First-principles data

We ran HSE06 on r²SCAN geometries on an O atom (bonded to 1 In, 1 Ga and 1 Zn at 1.82 to 2.05 Å) in amorphous InGaZnO4 (defect-free, quenched sample 5) (remark: such values missed their lab check; a learned potential made the glass) and found that its ¹⁷O quadrupolar coupling constant C_Q is 4.85 MHz.
When an O atom (bonded to 2 Ga and 1 Zn; 2.52 Å from the defect) at an O vacancy holding one H (charge -1; as H on metal; the missing O was bonded to 1 In and 2 Ga; nearest metals Ga at 1.5 Å, Ga at 1.7 Å, In at 2.7 Å, Zn at 3.1 Å and In at 3.5 Å) in a-In–Ga–Zn–O with cation ratio In:Ga:Zn = 1:3:2 is calculated with HSE06 on r²SCAN geometries (remark: such values missed their lab check; a learned potential made the glass; metals trap two of the electrons, and in HSE06 such forms are almost never as stable as charge +1), the ¹⁷O quadrupolar coupling constant C_Q is 5.52 MHz.